We ran DFT (PBEsol) on ordered HfTe0.25Se0.75 (P1) and found that its heat of formation is -1.10 eV per atom.

When Al2Bi3Lu3N (Fmm2) is calculated with DFT (PBEsol), the heat of formation is -0.37 eV per atom.

We ran BEEF-vdW on Sn2Cu2Dy (I4/mmm) (remark: doubtful: it includes the strain energy of another functional's geometry) and found that its heat of formation is -0.25 eV per atom.

When SnAlFe14 (Cmmm) is calculated with GAM (remark: doubtful: it includes the strain energy of another functional's geometry), the heat of formation is 0.04 eV per atom.

We ran SCAN on Ti3Sn (Pm-3m) and found that its heat of formation is -0.34 eV per atom.

When AgCoCaSi2 (I-4m2) is calculated with hybrid DFT (HSE06), the heat of formation is -0.33 eV per atom.

When InHgSbSe (R3m) is calculated with DFT (LDA) (remark: doubtful: it includes the strain energy of another functional's geometry), the heat of formation is -0.17 eV per atom.

We ran mBEEF on TaW3S2Se4Te2 (P3m1) (P3m1 ordered phase, 8% dissimilar pairs) (remark: doubtful: it includes the strain energy of another functional's geometry) and found that its heat of formation is -0.46 eV per atom.

When C10H6As4Se4 (Fmmm) is calculated with DFT (LDA) (remark: doubtful: it includes the strain energy of another functional's geometry), the heat of formation is 0.39 eV per atom.

When Sc2TlRbS4 (P-6m2) is calculated with DFT (r2SCAN), the heat of formation is -1.80 eV per atom.

When Ga6Cr6Mn (Immm) is calculated with PET-OMat-S (machine-learned potential), the heat of formation is 0.08 eV per atom.

We ran SOGGA on C16H48Ge4Al2P2 (P-1) (remark: doubtful: it includes the strain energy of another functional's geometry) and found that its heat of formation is -0.16 eV per atom.